Compound & Symmetry & System & Functional & Remark & Result \\
\hline
monoclinic LaVO$_4$ & - & substitutional Ru impurity at the vanadium site (Ru$_{V}$), on 1 of 4 sublattice sites & r²SCAN+rVV10 & - & net μ$_{spin}$ per cell 1 Bohr magnetons; max. atomic spin moment m$_s$ 0.649 Bohr magnetons \\
Ni$_3$Cu & C2/m, no. 12 & neutral vacant Ni site (VNi) (next to 4 Cu and 8 Ni), supercell of 36 atoms & r2SCAN & doubtful & net μ$_{spin}$ per cell 16.91 Bohr magnetons \\
Mn7Fe & Fm-3m & neutral Mn vacancy (next to 2 Fe and 10 Mn), 32-atom cell & BEEF-vdW & doubtful & net μ$_{spin}$ per cell 1.182 Bohr magnetons \\
CsB$_3$H$_3$ & Fm-3m, no. 225 & neutral vacant Cs site (VCs), supercell of 28 atoms & r2SCAN & - & net μ$_{spin}$ per cell 1 Bohr magnetons; max. atomic spin moment m$_s$ 0.090 Bohr magnetons \\
CsRb$_2$BiF$_6$ & R3, no. 146 & neutral vacant F site (VF) (site 2 of 2), supercell of 40 atoms & r2SCAN & - & net μ$_{spin}$ per cell 0.999 Bohr magnetons; max. atomic spin moment m$_s$ 0.332 Bohr magnetons \\
Ag$_2$RuBr$_6$ & - & neutral vacant Ru site (VRu) in a sheet, supercell of 36 atoms & PBEsol & doubtful: the moment doesn't fit the electron count, so bands are partly filled on this k-mesh & net μ$_{spin}$ per cell 1.833 Bohr magnetons; max. atomic spin moment m$_s$ 0.649 Bohr magnetons \\
Ba$_2$NbN$_3$ & C2/c, no. 15 & neutral vacant N site (VN) (site 2 of 4), supercell of 24 atoms & r2SCAN & doubtful: the moment doesn't fit the electron count, so bands are partly filled on this k-mesh & net μ$_{spin}$ per cell 0.503 Bohr magnetons; max. atomic spin moment m$_s$ 0.045 Bohr magnetons \\
Ag$_2$CuPO$_4$ & P1, no. 1 & neutral vacant Ag site (VAg) (5-fold site), supercell of 32 atoms & r2SCAN & - & net μ$_{spin}$ per cell 1 Bohr magnetons; max. atomic spin moment m$_s$ 0.371 Bohr magnetons \\
La$_3$MnGaS$_7$ & P6$_3$, no. 173 & neutral O in an interstitial position (O$_{i}$), supercell of 24 atoms & r2SCAN & not the ground state & net μ$_{spin}$ per cell 10 Bohr magnetons; max. atomic spin moment m$_s$ 4.397 Bohr magnetons \\
La3NbO7 & C2221 & Sr substituting for La (6-fold site), 16.7% Sr & LDA & - & net μ$_{spin}$ per cell 0.962 Bohr magnetons; max. atomic spin moment m$_s$ 0.132 Bohr magnetons \\
L12 Pd$_3$Sn & - & substitutional Re impurity at the Pd site (RePd), on 1 of 24 sublattice sites & PBEsol & doubtful: the moment doesn't fit the electron count, so bands are partly filled on this k-mesh & net μ$_{spin}$ per cell 2.446 Bohr magnetons; max. atomic spin moment m$_s$ 1.264 Bohr magnetons \\
ordered HgSe$_{0.25}$Te$_{0.75}$ & P-4m2, no. 115 & substitutional Sb impurity at the Se site (SbSe), on 1 of 4 sublattice sites & r2SCAN & doubtful & net μ$_{spin}$ per cell 0.492 Bohr magnetons; max. atomic spin moment m$_s$ 0.055 Bohr magnetons \\
KLaO$_2$ & P6$_3$/mmc, no. 194 & neutral vacant K site (VK), supercell of 32 atoms & r²SCAN+D4 & - & net μ$_{spin}$ per cell 1 Bohr magnetons; max. atomic spin moment m$_s$ 0.084 Bohr magnetons \\
RbNaO & P4/nmm, no. 129 & neutral vacant Na site (VNa), supercell of 24 atoms & mBEEF & - & net μ$_{spin}$ per cell 1 Bohr magnetons; max. atomic spin moment m$_s$ 0.185 Bohr magnetons \\
TiCr6P4 & P-6m2 & neutral H interstitial, 33-atom cell & MS0 & doubtful & net μ$_{spin}$ per cell 17.12 Bohr magnetons \\
Ba2H3Br & P-3m1 & O substituting for H (12-fold site), 3.7% O & r²SCAN+D3(BJ) & doubtful & net μ$_{spin}$ per cell 0.486 Bohr magnetons; max. atomic spin moment m$_s$ 0.059 Bohr magnetons \\
Ra$_2$LuSbO$_6$ & Fm-3m, no. 225 & neutral Lu self-interstitial (Lu$_{i}$), supercell of 30 atoms & r²SCANh & doubtful & net μ$_{spin}$ per cell 1 Bohr magnetons \\
Cr2S3Se & P3m1 & neutral Se vacancy, 24-atom cell & SCAN+rVV10 & doubtful: the cells may be in different spin or electronic states, so their differences needn't come from the stated change & net μ$_{spin}$ per cell 8 Bohr magnetons \\
MgCd$_2$STe$_2$ & Cm, no. 8 & substitutional vanadium impurity at the Cd site (site 3 of 4), on 1 of 12 sublattice sites & PBEsol & doubtful: the moment doesn't fit the electron count, so bands are partly filled on this k-mesh & net μ$_{spin}$ per cell 2.75 Bohr magnetons; max. atomic spin moment m$_s$ 2.363 Bohr magnetons \\
Ruddlesden-Popper Ba$_2$SnO$_4$ & I4/mmm, no. 139 & substitutional Na impurity at the Sn site (NaSn), on 1 of 5 sublattice sites & r2SCAN & - & net μ$_{spin}$ per cell 3 Bohr magnetons \\
open-framework Si (Si24) & Cmcm & Nb substituting for Si (site 2 of 3), 1 in 36 & MS-B86bl & - & net μ$_{spin}$ per cell 0.999 Bohr magnetons; max. atomic spin moment m$_s$ 0.635 Bohr magnetons \\
normal spinel MgAl$_2$O$_4$ & - & substitutional Cu impurity at the Al site (CuAl), on 1 of 16 sublattice sites & r2SCAN & - & net μ$_{spin}$ per cell 1.999 Bohr magnetons; max. atomic spin moment m$_s$ 0.956 Bohr magnetons \\
half-Heusler TiFeTe & - & substitutional Cl impurity at the Te site (ClTe), on 1 of 16 sublattice sites & r2SCAN & - & net μ$_{spin}$ per cell 1 Bohr magnetons; max. atomic spin moment m$_s$ 0.287 Bohr magnetons \\
InSiS3 & P-31m & Sb substituting for Si, 1 in 6 & rev-vdW-DF2 & doubtful: the moment doesn't fit the electron count, so bands are partly filled on this k-mesh & net μ$_{spin}$ per cell 0.775 Bohr magnetons; max. atomic spin moment m$_s$ 0.108 Bohr magnetons \\
Cd3ZnS2Te2 & P3m1 & neutral Cd vacancy (site 3 of 3), 32-atom cell & BEEF-vdW & doubtful & net μ$_{spin}$ per cell 0.213 Bohr magnetons; max. atomic spin moment m$_s$ 0.040 Bohr magnetons \\
ZrSnS$_2$Se$_2$ & P-3m1, no. 164 & substitutional Sb impurity at the Sn site (SbSn), on 1 of 4 sublattice sites & LDA & doubtful & net μ$_{spin}$ per cell 0.495 Bohr magnetons; max. atomic spin moment m$_s$ 0.068 Bohr magnetons \\
NaCl-type MgSe & - & substitutional Sn impurity at the Se site (SnSe), on 1 of 27 sublattice sites & PBEsol & - & net μ$_{spin}$ per cell 2 Bohr magnetons; max. atomic spin moment m$_s$ 0.571 Bohr magnetons \\
Sc2AlNbO7 & Cm & neutral Nb-on-Sc antisite, 33-atom cell & r2SCAN & - & net μ$_{spin}$ per cell 2 Bohr magnetons; max. atomic spin moment m$_s$ 1.009 Bohr magnetons \\
ordered Ga$_{0.75}$Al$_{0.25}$N & I-42m, no. 121 & neutral vacant Ga site (VGa) (site 2 of 2), supercell of 32 atoms & HSE06 & doubtful & net μ$_{spin}$ per cell 0.500 Bohr magnetons; max. atomic spin moment m$_s$ 0.090 Bohr magnetons \\
Cs4SSe & R-3m & N substituting for S, 1 in 4 & PBEsol & - & net μ$_{spin}$ per cell 1 Bohr magnetons; max. atomic spin moment m$_s$ 0.937 Bohr magnetons \\
BaHAt & P4/nmm, no. 129 & neutral vacant H site (VH), supercell of 24 atoms & rVV10 & - & net μ$_{spin}$ per cell 0.999 Bohr magnetons; max. atomic spin moment m$_s$ 0.028 Bohr magnetons \\
Pb$_3$O$_4$ & P4$_2$/mbc, no. 135 & substitutional P impurity at the O site (PO) (site 2 of 2), on 1 of 16 sublattice sites & LDA & - & net μ$_{spin}$ per cell 0.999 Bohr magnetons; max. atomic spin moment m$_s$ 0.278 Bohr magnetons \\